| crystal | case | functional | remark | binding energy (positive if bound) relative to 2 separate atoms of interstitial H 4.7 Å into the amorphous HfO$_2$, Fermi level at the VBM of amorphous InGaZn$_4$O$_7$ [eV] | H binding energy, positive when bound, referenced to 2 separate H_i 4.7 Å into a-HfO$_2$, E$_F$ at mid-gap of a-InGaZn$_4$O$_7$ [eV] | binding energy (positive if bound) relative to 2 separate atoms of interstitial H 4.7 Å into the amorphous HfO$_2$, Fermi level at the CBM of amorphous InGaZn$_4$O$_7$ [eV] |
|---|---|---|---|---|---|---|
| defect complex V_O + 2 H near the heterointerface of an amorphous HfO$_2$ film on amorphous InGaZn$_4$O$_7$ | a-HfO$_2$ side of interface 1, d = 0.2 Å | r²SCAN | one site in one model; the defect moves or rebonds away from this site; a lower structure may be missing; the passivant doesn't stay bonded at the defect; not checked against measurements | -1.85 | -1.85 | -1.85 |